Simulation summary

When the Na-Sn-Bi compound Na2SnBi3 (Pmn21) is calculated with r2SCAN+rVV10, the ratio of the second-largest to the largest principal plasma energy is 0.88, the solar-weighted absorptance of a planar surface is 34 %, the T_vis (daylight, 10 nm thick film) is 17 %, the plasmonic quality factor −ε1/ε2 at 1064 nm is 0.00, the reflectivity R(λ = 1064 nm) is 61 % and the polarised reflectance contrast ΔR at 1064 nm is 14 points.
When the barium titanium antimonide BaTiSb (P4/nmm) is calculated with r2SCAN (remark: only rough, in a semimetal), the ratio of the second-largest to the largest principal plasma energy is 1.
When Si3C2 (I41/amd) is calculated with r2SCAN+rVV10, the ratio of the second-largest to the largest principal plasma energy is 1, the solar-weighted absorptance of a planar surface is 54 %, the T_vis (daylight, 10 nm thick film) is 73 %, the plasmonic quality factor −ε1/ε2 at 1064 nm is 1.22, the reflectivity R(λ = 1064 nm) is 56 % and the polarised reflectance contrast ΔR at 1064 nm is 63 points.
We ran r2SCAN on Zr5C4Cl2 (P-3m1) and found that its ratio of the second-largest to the largest principal plasma energy is 1, its solar-weighted absorptance of a planar surface is 57 %, its T_vis (daylight, 200 nm thick film) is 1 %, its plasmonic quality factor −ε1/ε2 at 555 nm is 0.00, its reflectivity R(λ = 555 nm) is 31 % and its polarised reflectance contrast ΔR at 555 nm is 4 points.
When Ti10O13N3 (Cm) is calculated with r2SCAN, the ratio of the second-largest to the largest principal plasma energy is 0.41, the solar-weighted absorptance of a planar surface is 64 %, the T_vis (daylight, 200 nm thick film) is 3 %, the reflectivity R(λ = 555 nm) is 17 % and the polarised reflectance contrast ΔR at 555 nm is 29 points.
When the calcium zirconium selenide CaZrSe2 (R-3m) is calculated with r2SCAN, the ratio of the second-largest to the largest principal plasma energy is 1, the solar-weighted absorptance of a planar surface is 49 %, the T_vis (daylight, 200 nm thick film) is 0.00 %, the plasmonic quality factor −ε1/ε2 at 555 nm is 0.27, the reflectivity R(λ = 555 nm) is 43 % and the polarised reflectance contrast ΔR at 555 nm is 11 points.
When MgTi2N3 (Immm) is calculated with r2SCAN, the ratio of the second-largest to the largest principal plasma energy is 0.91, the solar-weighted absorptance of a planar surface is 58 %, the T_vis (daylight, 10 nm thick film) is 68 %, the plasmonic quality factor −ε1/ε2 at 633 nm is 0.00, the reflectivity R(λ = 633 nm) is 19 % and the polarised reflectance contrast ΔR at 633 nm is 7 points.
We ran r2SCAN on the Ca-Ag-Al compound CaAg2Al3 (P6/mmm) and found that its ratio of the second-largest to the largest principal plasma energy is 0.98, its solar-weighted absorptance of a planar surface is 37 %, its plasmonic quality factor −ε1/ε2 at 1064 nm is 0.00, its reflectivity R(λ = 1064 nm) is 53 % and its polarised reflectance contrast ΔR at 1064 nm is 9 points.